Relaxed structures from a DFT study of the reaction Zn-O-H* + InMe3 → Zn-O-InMe2* + CH4 (next cycle's ligand exchange; following O-H* + ZnMe2 → O-ZnMe* + CH4 and then O-ZnMe* + H2O → O-Zn(OH)* + CH4; the grafted Zn is bonded to one O and one OH of the surface) on α-cristobalite SiO2(101) with 4.9 single silanols per nm²

They can include metastable forms, forms that only their symmetry keeps from distorting, and reference structures, such as a clean host or a free molecule. Many lattices were held, and may come from another functional. Learned potentials proposed many of the starting structures, and made any amorphous part.

A slab (2 C, 21 H, 1 In, 65 O, 32 Si and 1 Zn atoms), relaxed in r2SCAN+rVV10 with the first 40 atoms held:
122
Lattice="12.8567 0 0 -2.0524 12.6918 0 0 0 27.5" pbc="T T F"
H 7.08 2.814 6
H 3.353 5.987 6
H -0.375 9.16 6
H 8.755 12.333 6
H 1.73 0.184 6.474
H 10.859 3.357 6.474
H 7.132 6.53 6.474
H 3.405 9.703 6.474
O 5.86 1.102 7.332
O 2.133 4.275 7.332
O 11.262 7.448 7.332
O 7.535 10.621 7.332
Si 6.589 2.542 7.355
Si 2.862 5.715 7.355
Si -0.866 8.888 7.355
Si 8.264 12.061 7.355
Si 2.254 0.294 7.843
O 9.266 0.518 7.774
Si 11.383 3.467 7.843
O 5.539 3.691 7.774
Si 7.656 6.64 7.843
O 1.812 6.864 7.774
Si 3.929 9.813 7.843
O 10.942 10.037 7.774
O 0 2.816 7.898
O 9.129 5.989 7.898
O 5.402 9.162 7.898
O 1.675 12.335 7.898
Si 5.232 0.017 8.345
O 2.383 1.84 8.29
Si 1.505 3.19 8.345
O 11.512 5.013 8.29
Si 10.634 6.363 8.345
O 7.785 8.186 8.29
Si 6.907 9.536 8.345
O 4.058 11.358 8.29
O 7.806 2.577 8.414
O 4.078 5.75 8.414
O 0.351 8.923 8.414
O 9.48 12.096 8.414
Si 9.109 1.72 8.85
O 10.406 2.679 8.866
Si 5.38 4.895 8.855
O 6.681 5.851 8.864
Si 1.65 8.064 8.853
O 2.954 9.02 8.865
Si 10.781 11.237 8.857
O -0.775 12.195 8.864
O 5.209 0.658 9.833
O 1.514 3.852 9.81
O 10.639 6.998 9.828
O 6.931 10.188 9.819
O 8.938 1.133 10.348
O 1.453 7.46 10.337
O 5.22 4.332 10.363
O 10.593 10.658 10.353
O 0.055 2.194 11.233
Si 0.827 3.62 11.244
O 5.446 8.53 11.212
Si 6.245 9.937 11.249
Si 4.523 0.454 11.281
O 9.141 5.385 11.274
Si 9.958 6.788 11.269
O 1.692 11.735 11.317
O -0.209 4.823 11.554
O 8.958 8.014 11.59
O 5.216 11.146 11.573
O 3.556 1.686 11.66
Si 9.409 1.373 11.88
Si 5.65 4.569 11.908
Si 1.913 7.707 11.872
Si 11.076 10.88 11.89
O 3.388 7.093 12.129
O 10.873 0.783 12.187
O 9.488 2.943 12.235
O 7.108 3.943 12.239
O 2.04 9.272 12.2
O -0.331 10.244 12.154
O -1.664 12.455 12.231
O 5.783 6.14 12.269
O 5.731 0.457 12.39
Si 12.436 1.147 12.387
O 1.984 3.682 12.363
Si 8.668 4.322 12.406
O 11.112 6.797 12.404
Si 4.924 7.505 12.364
O 7.387 9.974 12.392
Si 1.216 10.65 12.457
Si -0.415 5.928 12.725
Si 8.725 9.131 12.744
Si 5.018 12.285 12.692
O 8.329 0.588 12.809
Si 3.287 2.826 12.807
O 4.585 3.808 12.848
O 0.858 6.919 12.819
O 9.987 10.133 12.835
O -0.148 1.826 13.841
O 5.137 8.239 13.81
O 8.938 4.948 13.888
O 1.496 11.195 13.921
O -0.77 5.182 14.132
O 4.685 11.583 14.149
H 0.771 1.804 14.161
O 2.935 2.216 14.243
H 9.867 4.951 14.171
H 6.038 8.199 14.164
O 8.364 8.412 14.162
H 4.777 10.619 14.196
H -0.337 4.339 14.313
H 8.823 7.595 14.383
Zn 2.582 12.44 14.636
H 3.751 1.909 14.846
H 6.116 5.284 15.075
H 9.108 2.099 15.158
O 4.925 1.322 15.43
In 6.479 2.655 15.613
H 4.566 4.577 15.602
H 8.275 0.604 15.652
C 8.372 1.672 15.84
C 5.638 4.617 15.796
H 5.818 5.007 16.8
H 8.718 1.832 16.864

A slab (2 C, 21 H, 1 In, 65 O, 32 Si and 1 Zn atoms), relaxed in r2SCAN+rVV10 with the first 40 atoms held:
122
Lattice="12.8567 0 0 -2.0524 12.6918 0 0 0 27.5" pbc="T T F"
H 7.08 2.814 6
H 3.353 5.987 6
H -0.375 9.16 6
H 8.755 12.333 6
H 1.73 0.184 6.474
H 10.859 3.357 6.474
H 7.132 6.53 6.474
H 3.405 9.703 6.474
O 5.86 1.102 7.332
O 2.133 4.275 7.332
O 11.262 7.448 7.332
O 7.535 10.621 7.332
Si 6.589 2.542 7.355
Si 2.862 5.715 7.355
Si -0.866 8.888 7.355
Si 8.264 12.061 7.355
Si 2.254 0.294 7.843
O 9.266 0.518 7.774
Si 11.383 3.467 7.843
O 5.539 3.691 7.774
Si 7.656 6.64 7.843
O 1.812 6.864 7.774
Si 3.929 9.813 7.843
O 10.942 10.037 7.774
O 0 2.816 7.898
O 9.129 5.989 7.898
O 5.402 9.162 7.898
O 1.675 12.335 7.898
Si 5.232 0.017 8.345
O 2.383 1.84 8.29
Si 1.505 3.19 8.345
O 11.512 5.013 8.29
Si 10.634 6.363 8.345
O 7.785 8.186 8.29
Si 6.907 9.536 8.345
O 4.058 11.358 8.29
O 7.806 2.577 8.414
O 4.078 5.75 8.414
O 0.351 8.923 8.414
O 9.48 12.096 8.414
Si 9.109 1.72 8.849
O 10.406 2.68 8.867
Si 5.38 4.895 8.855
O 6.681 5.851 8.864
Si 1.65 8.063 8.853
O 2.953 9.02 8.865
Si 10.781 11.237 8.857
O -0.775 12.196 8.864
O 5.209 0.658 9.833
O 1.514 3.851 9.81
O 10.638 6.998 9.829
O 6.931 10.188 9.819
O 8.938 1.13 10.346
O 1.454 7.46 10.337
O 5.22 4.331 10.363
O 10.594 10.658 10.353
O 0.052 2.197 11.235
Si 0.827 3.621 11.246
O 5.447 8.532 11.213
Si 6.245 9.938 11.249
Si 4.523 0.455 11.281
O 9.141 5.387 11.279
Si 9.958 6.79 11.271
O 1.692 11.736 11.317
O -0.207 4.826 11.556
O 8.959 8.017 11.592
O 5.217 11.148 11.573
O 3.557 1.687 11.66
Si 9.409 1.37 11.877
Si 5.651 4.568 11.907
Si 1.915 7.708 11.872
Si 11.078 10.882 11.888
O 3.389 7.093 12.129
O 10.873 0.779 12.184
O 9.491 2.942 12.227
O 7.109 3.942 12.238
O 2.042 9.273 12.197
O -0.329 10.244 12.153
O -1.661 12.456 12.229
O 5.784 6.139 12.267
O 5.731 0.457 12.39
Si 12.435 1.147 12.387
O 1.983 3.68 12.365
Si 8.67 4.319 12.406
O 11.113 6.8 12.405
Si 4.925 7.504 12.364
O 7.387 9.976 12.392
Si 1.218 10.65 12.456
Si -0.413 5.931 12.726
Si 8.726 9.136 12.745
Si 5.018 12.287 12.692
O 8.329 0.59 12.81
Si 3.289 2.827 12.807
O 4.585 3.81 12.848
O 0.86 6.922 12.821
O 9.989 10.136 12.836
O -0.152 1.821 13.843
O 5.139 8.234 13.812
O 8.94 4.932 13.893
O 1.496 11.192 13.921
O -0.768 5.188 14.134
O 4.686 11.583 14.149
H 0.766 1.799 14.164
O 2.94 2.216 14.244
H 9.869 4.94 14.172
H 6.04 8.195 14.165
O 8.364 8.423 14.165
H 4.78 10.619 14.194
H -0.326 4.35 14.322
H 8.849 7.628 14.409
Zn 2.583 12.435 14.639
H 3.756 1.908 14.846
H 6.11 5.237 14.996
H 9.109 2.052 15.183
O 4.927 1.316 15.436
In 6.486 2.64 15.629
H 4.583 4.567 15.625
H 8.259 0.571 15.693
C 5.662 4.613 15.772
C 8.37 1.64 15.871
H 5.89 5.056 16.744
H 8.718 1.808 16.893

A slab (2 C, 21 H, 1 In, 65 O, 32 Si and 1 Zn atoms), relaxed in r2SCAN+rVV10 with the first 40 atoms held:
122
Lattice="12.8567 0 0 -2.0524 12.6918 0 0 0 27.5" pbc="T T F"
H 7.08 2.814 6
H 3.353 5.987 6
H -0.375 9.16 6
H 8.755 12.333 6
H 1.73 0.184 6.474
H 10.859 3.357 6.474
H 7.132 6.53 6.474
H 3.405 9.703 6.474
O 5.86 1.102 7.332
O 2.133 4.275 7.332
O 11.262 7.448 7.332
O 7.535 10.621 7.332
Si 6.589 2.542 7.355
Si 2.862 5.715 7.355
Si -0.866 8.888 7.355
Si 8.264 12.061 7.355
Si 2.254 0.294 7.843
O 9.266 0.518 7.774
Si 11.383 3.467 7.843
O 5.539 3.691 7.774
Si 7.656 6.64 7.843
O 1.812 6.864 7.774
Si 3.929 9.813 7.843
O 10.942 10.037 7.774
O 0 2.816 7.898
O 9.129 5.989 7.898
O 5.402 9.162 7.898
O 1.675 12.335 7.898
Si 5.232 0.017 8.345
O 2.383 1.84 8.29
Si 1.505 3.19 8.345
O 11.512 5.013 8.29
Si 10.634 6.363 8.345
O 7.785 8.186 8.29
Si 6.907 9.536 8.345
O 4.058 11.358 8.29
O 7.806 2.577 8.414
O 4.078 5.75 8.414
O 0.351 8.923 8.414
O 9.48 12.096 8.414
Si 9.109 1.72 8.849
O 10.406 2.68 8.866
Si 5.38 4.895 8.855
O 6.681 5.851 8.864
Si 1.65 8.063 8.853
O 2.954 9.02 8.865
Si 10.781 11.237 8.857
O -0.775 12.195 8.864
O 5.21 0.66 9.832
O 1.514 3.854 9.808
O 10.639 6.997 9.829
O 6.929 10.188 9.82
O 8.941 1.128 10.346
O 1.456 7.46 10.337
O 5.217 4.33 10.362
O 10.594 10.658 10.353
O 0.055 2.198 11.232
Si 0.827 3.624 11.243
O 5.448 8.533 11.219
Si 4.524 0.457 11.28
O 9.139 5.39 11.282
Si 9.959 6.791 11.272
Si 6.246 9.938 11.252
O 1.696 11.737 11.315
O -0.208 4.828 11.553
O 8.962 8.02 11.591
O 5.219 11.148 11.58
O 3.556 1.688 11.659
Si 9.415 1.374 11.874
Si 5.651 4.566 11.906
Si 1.917 7.707 11.872
Si 11.08 10.882 11.888
O 3.391 7.092 12.131
O 10.877 0.782 12.186
O 9.494 2.945 12.222
O 7.109 3.938 12.23
O 2.044 9.273 12.196
O -0.326 10.245 12.151
O -1.659 12.457 12.226
O 5.786 6.137 12.266
O 5.733 0.462 12.39
Si 12.44 1.149 12.385
O 1.984 3.685 12.361
Si 8.667 4.318 12.405
O 11.113 6.8 12.407
Si 4.927 7.502 12.367
O 7.39 9.979 12.393
Si 1.221 10.651 12.454
Si -0.413 5.931 12.726
Si 8.73 9.137 12.745
Si 5.019 12.293 12.694
O 8.334 0.594 12.807
Si 3.287 2.828 12.806
O 4.584 3.81 12.847
O 0.86 6.922 12.82
O 9.992 10.138 12.837
O -0.142 1.825 13.84
O 5.143 8.228 13.816
O 8.93 4.926 13.896
O 1.5 11.196 13.918
O -0.765 5.183 14.133
H 0.778 1.805 14.157
O 2.932 2.217 14.241
H 9.859 4.928 14.179
H 6.044 8.186 14.168
O 8.369 8.421 14.165
H 4.798 10.646 14.223
O 4.688 11.607 14.158
H -0.328 4.342 14.312
H 8.847 7.618 14.4
Zn 2.582 12.443 14.636
H 3.746 1.909 14.849
H 6.098 5.249 15.069
H 8.6 1.057 15.202
O 4.906 1.321 15.445
H 4.542 4.56 15.601
In 6.453 2.645 15.723
C 5.61 4.613 15.81
C 8.291 1.607 16.09
H 9.079 2.305 16.376
H 5.774 5.044 16.799
H 8.124 0.892 16.899

A slab (2 C, 21 H, 1 In, 65 O, 32 Si and 1 Zn atoms), relaxed in r2SCAN+rVV10 with the first 40 atoms held:
122
Lattice="12.8567 0 0 -2.0524 12.6918 0 0 0 27.5" pbc="T T F"
H 7.08 2.814 6
H 3.353 5.987 6
H -0.375 9.16 6
H 8.755 12.333 6
H 1.73 0.184 6.474
H 10.859 3.357 6.474
H 7.132 6.53 6.474
H 3.405 9.703 6.474
O 5.86 1.102 7.332
O 2.133 4.275 7.332
O 11.262 7.448 7.332
O 7.535 10.621 7.332
Si 6.589 2.542 7.355
Si 2.862 5.715 7.355
Si -0.866 8.888 7.355
Si 8.264 12.061 7.355
Si 2.254 0.294 7.843
O 9.266 0.518 7.774
Si 11.383 3.467 7.843
O 5.539 3.691 7.774
Si 7.656 6.64 7.843
O 1.812 6.864 7.774
Si 3.929 9.813 7.843
O 10.942 10.037 7.774
O 0 2.816 7.898
O 9.129 5.989 7.898
O 5.402 9.162 7.898
O 1.675 12.335 7.898
Si 5.232 0.017 8.345
O 2.383 1.84 8.29
Si 1.505 3.19 8.345
O 11.512 5.013 8.29
Si 10.634 6.363 8.345
O 7.785 8.186 8.29
Si 6.907 9.536 8.345
O 4.058 11.358 8.29
O 7.806 2.577 8.414
O 4.078 5.75 8.414
O 0.351 8.923 8.414
O 9.48 12.096 8.414
Si 9.109 1.72 8.849
O 10.406 2.68 8.867
Si 5.38 4.895 8.855
O 6.681 5.852 8.865
Si 1.65 8.064 8.853
O 2.954 9.02 8.865
Si 10.782 11.237 8.856
O -0.775 12.196 8.864
O 5.209 0.658 9.833
O 1.512 3.85 9.811
O 10.636 6.996 9.83
O 6.931 10.188 9.819
O 8.939 1.127 10.345
O 1.454 7.462 10.337
O 5.22 4.331 10.363
O 10.594 10.656 10.35
O 0.042 2.204 11.239
Si 0.823 3.625 11.246
O 5.442 8.534 11.213
Si 6.242 9.94 11.249
Si 4.52 0.458 11.28
O 9.136 5.392 11.284
Si 9.956 6.793 11.273
O 1.686 11.741 11.319
O -0.206 4.835 11.555
O 8.96 8.023 11.592
O 5.215 11.151 11.571
O 3.555 1.693 11.655
Si 9.407 1.37 11.877
Si 5.649 4.57 11.908
Si 1.914 7.713 11.872
Si 11.076 10.885 11.886
O 3.387 7.095 12.133
O 10.87 0.779 12.191
O 9.488 2.943 12.221
O 7.106 3.942 12.241
O 2.042 9.279 12.196
O -0.332 10.245 12.155
O -1.661 12.46 12.219
O 5.783 6.142 12.266
O 5.727 0.46 12.391
Si 12.432 1.148 12.388
O 1.978 3.682 12.367
Si 8.667 4.318 12.408
O 11.109 6.803 12.408
Si 4.923 7.506 12.365
O 7.382 9.977 12.394
Si 1.214 10.653 12.457
Si -0.414 5.938 12.727
Si 8.725 9.142 12.745
Si 5.013 12.289 12.691
O 8.324 0.594 12.809
Si 3.286 2.829 12.805
O 4.581 3.815 12.848
O 0.857 6.931 12.822
O 9.985 10.145 12.834
O -0.151 1.813 13.848
O 5.138 8.236 13.812
O 8.937 4.922 13.898
O 1.49 11.194 13.923
O -0.765 5.194 14.136
O 4.68 11.585 14.147
H 0.769 1.795 14.163
O 2.939 2.214 14.241
H 9.867 4.936 14.174
H 6.038 8.193 14.167
O 8.364 8.432 14.166
H 4.78 10.621 14.195
H -0.312 4.364 14.33
H 8.873 7.659 14.431
Zn 2.575 12.438 14.641
H 3.756 1.91 14.845
H 6.172 5.262 15.087
H 9.117 2.034 15.206
O 4.925 1.319 15.435
In 6.494 2.632 15.635
H 4.603 4.572 15.58
H 8.248 0.549 15.668
C 5.67 4.603 15.798
C 8.366 1.611 15.875
H 5.83 4.993 16.805
H 8.706 1.748 16.904

A slab (2 C, 21 H, 1 In, 65 O, 32 Si and 1 Zn atoms), relaxed in r2SCAN+rVV10 with the first 40 atoms held:
122
Lattice="12.8567 0 0 -2.0524 12.6918 0 0 0 27.5" pbc="T T F"
H 7.08 2.814 6
H 3.353 5.987 6
H -0.375 9.16 6
H 8.755 12.333 6
H 1.73 0.184 6.474
H 10.859 3.357 6.474
H 7.132 6.53 6.474
H 3.405 9.703 6.474
O 5.86 1.102 7.332
O 2.133 4.275 7.332
O 11.262 7.448 7.332
O 7.535 10.621 7.332
Si 6.589 2.542 7.355
Si 2.862 5.715 7.355
Si -0.866 8.888 7.355
Si 8.264 12.061 7.355
Si 2.254 0.294 7.843
O 9.266 0.518 7.774
Si 11.383 3.467 7.843
O 5.539 3.691 7.774
Si 7.656 6.64 7.843
O 1.812 6.864 7.774
Si 3.929 9.813 7.843
O 10.942 10.037 7.774
O 0 2.816 7.898
O 9.129 5.989 7.898
O 5.402 9.162 7.898
O 1.675 12.335 7.898
Si 5.232 0.017 8.345
O 2.383 1.84 8.29
Si 1.505 3.19 8.345
O 11.512 5.013 8.29
Si 10.634 6.363 8.345
O 7.785 8.186 8.29
Si 6.907 9.536 8.345
O 4.058 11.358 8.29
O 7.806 2.577 8.414
O 4.078 5.75 8.414
O 0.351 8.923 8.414
O 9.48 12.096 8.414
Si 1.652 8.07 8.846
Si 9.102 1.716 8.861
O 10.408 2.671 8.868
Si 5.377 4.898 8.865
O 6.69 5.838 8.864
O 2.955 9.021 8.869
Si 10.773 11.236 8.855
O -0.777 12.189 8.865
O 5.292 0.644 9.832
O 1.51 3.803 9.843
O 10.649 6.987 9.833
O 7.01 10.207 9.79
O 10.539 10.65 10.344
O 8.886 1.158 10.366
O 5.148 4.414 10.392
O 1.459 7.517 10.36
O 5.604 8.437 11.134
O 1.621 11.746 11.149
Si 6.31 9.888 11.193
Si 4.581 0.393 11.253
O 0.037 2.199 11.326
Si 0.878 3.583 11.31
O 9.275 5.314 11.332
Si 10.018 6.755 11.296
O 5.224 11.065 11.435
O 3.655 1.663 11.594
O 8.989 7.947 11.644
O -0.077 4.849 11.657
Si 9.334 1.302 11.918
Si 5.639 4.611 11.93
Si 2.011 7.796 11.852
Si 11.021 10.853 11.877
O 10.821 0.721 12.134
O 7.111 3.967 12.08
O 3.471 7.203 12.111
O -0.362 10.224 12.071
O 2.061 9.37 12.23
O -1.706 12.423 12.238
O 7.452 10.003 12.328
Si 1.143 10.735 12.332
O 5.712 0.252 12.415
Si 12.362 1.104 12.41
O 9.398 2.85 12.381
O 2.05 3.575 12.422
Si 8.652 4.28 12.428
O 5.762 6.144 12.424
O 11.224 6.82 12.383
Si 5.031 7.606 12.436
Si 5.006 12.089 12.659
O 8.3 0.42 12.823
Si 3.389 2.735 12.777
Si -0.299 6.002 12.763
Si 8.719 9.094 12.768
O 4.617 3.782 12.881
O 0.986 7.017 12.881
O 10.017 10.058 12.868
O 5.257 8.486 13.74
O 1.449 11.392 13.766
O 12.524 1.702 13.909
O 8.916 4.885 13.916
H 5.129 10.149 13.875
O 4.74 11.096 13.974
H 8.628 5.789 14.098
H 3.312 0.999 14.183
H 0.567 1.84 14.231
O 3.1 1.945 14.169
O 8.352 8.378 14.18
O -0.389 5.428 14.281
H 7.39 8.38 14.337
H 11.667 4.952 14.532
H 3.325 5.439 14.504
Zn 2.857 10.403 14.451
H 3.975 8.46 14.846
H -0.43 8.878 14.798
O 3.114 8.759 15.255
In 1.571 7.21 15.418
C 2.814 5.494 15.468
H 2.229 4.586 15.614
C -0.086 8.497 15.763
H -0.911 7.964 16.239
H 3.561 5.588 16.257
H 0.211 9.34 16.389
